[SevenNet-0 (machine-learned potential)] Ge3Se5O (P1, No. 1): volume per atom = 26.7 Å^3/atom
[rVV10] AgBS2 (C2/c, No. 15), under biaxial strain of -2% in the (001) plane: volume per atom = 19.4 Å^3/atom
[GGA-PBEsol] Sc2IrNi3 (R-3m, No. 166): volume per atom = 13.9 Å^3/atom
[WC] WAl3 (P4/mmm, No. 123): volume per atom = 15.7 Å^3/atom